Q: What does PBEsol give for the (110) surface of Ta3Nb5 [P4/mmm] (9.3 Å film)?
A: The work function is 4.68 eV.